## (113)-oriented tetragonal Sn₂Fe₄NbTi surface (space group P4/mmm)
r²SCAN results
γ_surf: 1.83 J m-2

## (111)-oriented cubic InAu₂Sc surface (space group Fm3̄m)
r²SCAN results
γ_surf: 1.07 J m-2

## (101̄)-oriented triclinic Fe₁₃Si₂ surface (space group P1̄)
r²SCAN results
γ_surf: 2.49 J m-2

## Fe3Ga2Ge (space group P6/mmm), (0001) surface
r²SCAN results
γ_surf: 1.57 J m-2

## (110)-oriented triclinic Fe₅Mn₂ surface (space group P1̄)
r²SCAN results
γ_surf: 2.31 J m-2

## (001)-oriented orthorhombic AlNiNa₂O₄ surface (space group Imma)
r²SCAN results
γ_surf: 0.82 J m-2

## (201)-oriented orthorhombic AsTeCl surface (space group Pnma)
r2SCAN+rVV10 results
γ_surf: 0.27 J m-2

## (121)-oriented TiO₂-II surface (space group Pbcn)
r²SCAN results
γ_surf: 1.17 J m-2
measured: TiO2 (rutile, P42/mnm): mean surface energy 2.2 J/m² (anhydrous surface)

## (100)-oriented cubic K₂CsP surface (space group Fm3̄m)
r²SCAN results
remark: may be polar
γ_surf: 0.48 J m-2

## GeAt2 (space group P-3m1), (01-13) surface
r2SCAN+rVV10 results
γ_surf: 0.21 J m-2

## (211)-oriented cubic PdGeF₆ surface (space group Fm3̄m)
r²SCAN results
remark: may be polar
γ_surf: 0.70 J m-2

## (010)-oriented monoclinic Hf₂CaO₅ surface (space group P2₁/c)
r²SCAN results
γ_surf: 1.08 J m-2

## (201)-oriented tetragonal ordered Mg₀.₁₂₅Hg₀.₈₇₅Te surface (space group P4̄m2)
r2SCAN+rVV10 results
γ_surf: 0.32 J m-2

## (001)-oriented tetragonal Pd₂Mn₂B surface (space group P4/mmm)
r²SCAN results
γ_surf: 1.13 J m-2

## HgReCl6 (space group C2), (101) surface
r2SCAN+rVV10 results
remark: may be polar
γ_surf: 0.27 J m-2

## (100)-oriented orthorhombic Cu₈O₁₁ surface (space group Fdd2)
r²SCAN results
γ_surf: 1.37 J m-2

## Nb12MoSn3 (space group Pmmm), (100) surface
r²SCAN results
γ_surf: 2.19 J m-2

## (110)-oriented tetragonal Ag₄TeO₅ surface (space group I4/m)
r²SCAN results
γ_surf: 0.70 J m-2

## (213̄0)-oriented trigonal CdSrCs₂I₆ surface (space group P3̄m1)
r2SCAN+rVV10 results
remark: perhaps lowered by a distortion
γ_surf: 0.15 J m-2

## ThCr2Si2-type BaPd2As2 (space group I4/mmm), (102) surface
r²SCAN results
γ_surf: 0.61 J m-2

## Cs3K7BaSb4 (space group R3m), (11-20) surface
r²SCAN results
γ_surf: 0.34 J m-2

## (101)-oriented tetragonal VH₂ surface (space group I4/mmm)
r²SCAN results
γ_surf: 1.00 J m-2

## TiCo2Be (space group Fm-3m), (331) surface, no spin
r²SCAN results
γ_surf: 3.15 J m-2

## (203)-oriented tetragonal Al₁₁Ni₁₂Si surface (space group P4/mmm), spin-unpolarized
r²SCAN results
γ_surf: 1.70 J m-2

## (111)-oriented rock-salt PbPo surface
r2SCAN+rVV10 results
γ_surf: 0.44 J m-2

## ZrNb3Mn8 (space group Cm), (010) surface
r²SCAN results
γ_surf: 2.14 J m-2

## (0001)-oriented hexagonal Fe₃Sc₂Si surface (space group P6₃/mmc)
PBEsol results
γ_surf: 2.29 J m-2

## (103)-oriented tetragonal Sn₂CdAs₂ surface (space group I4₁/amd)
r2SCAN+rVV10 results
γ_surf: 0.51 J m-2

## (001)-oriented triclinic C₁₆TeS₂ surface (space group P1)
r2SCAN+rVV10 results
γ_surf: 0.13 J m-2

## (101̄1)-oriented hexagonal FeMn₃NbHf surface (space group P6₃mc)
r²SCAN results
γ_surf: 2.35 J m-2

## Co2FeSi (space group Fm-3m), (110) surface
r2SCAN+rVV10 results
γ_surf: 2.62 J m-2

## (001)-oriented tetragonal V₂CrO₇ surface (space group I4̄m2)
r²SCAN results
remark: perhaps lowered by a distortion
γ_surf: 0.87 J m-2